{"compound": "BaRh2Ge2", "space_group": "I4/mmm", "method": "revTPSS", "magnetic moment [μ_B/atom]": 0.0}
{"compound": "CaZn2", "space_group": "P63/mmc", "method": "PBEsol", "magnetic moment [μ_B/atom]": 0.0}
{"compound": "Al1 C4 Ti3", "space_group": "#221", "method": "r2SCAN", "magnetic moment [μ_B/atom]": 0.0}
{"compound": "Al1 H6 La1", "space_group": "#166", "method": "r2SCAN", "magnetic moment [μ_B/atom]": 0.0}
{"compound": "Mn1 Sc1 Si2", "space_group": "#55", "method": "r2SCAN", "magnetic moment [μ_B/atom]": 0.0}
{"compound": "K1 N5 Ti4", "space_group": "#166", "method": "r2SCAN", "magnetic moment [μ_B/atom]": 0.0}
{"compound": "As12 Co4 Na1", "space_group": "#204", "method": "r2SCAN", "magnetic moment [μ_B/atom]": 0.1}
{"compound": "Zr6PdZn", "space_group": "I4/mmm", "method": "r2SCAN", "magnetic moment [μ_B/atom]": 0.0}
{"compound": "monoclinic NaNiO2", "method": "r2SCAN", "remark": "the magnetic order is undecided", "magnetic moment [μ_B/atom]": 0.2}
{"compound": "PtIn6Ga2O8", "space_group": "Fm-3m", "method": "r2SCAN", "magnetic moment [μ_B/atom]": 0.0}
{"compound": "Mn5Co6Ga", "space_group": "P-3m1", "method": "r2SCAN", "magnetic moment [μ_B/atom]": 0.0}
{"compound": "BeSnSb2", "space_group": "I-42d", "method": "r2SCAN+rVV10", "magnetic moment [μ_B/atom]": 0.0}